According to r2SCAN+rVV10//rev-vdW-DF2, the SiO(a) → O(a) + Si(a) dissociation step on the Mo(111) facet (remark: the same calculation in rev-vdW-DF2 missed its lab check) has an activation barrier from the adsorbed reactant of 0.51 eV and an energy of the transition state relative to the gas-phase reactant of -4.20 eV.

At the r2SCAN+rVV10//rev-vdW-DF2 level, HN(CH3)2* → N(CH3)2* + H* on the Si-terminated CoSi2(111) surface (remark: the same calculation in rev-vdW-DF2 missed its lab check) shows an activation barrier from the adsorbed reactant of 0.99 eV and an energy of the transition state relative to the gas-phase reactant of -0.45 eV.